Calculated properties

| Formula | Symmetry | Functional | Remark | Orientationally averaged electronic relative permittivity εr,∞ | Direction-averaged n(0) |
|---|---|---|---|---|---|
| rhombohedral AuGeAs | R3m, no. 160 | LDA | doubtful | 14.10 | 3.755 |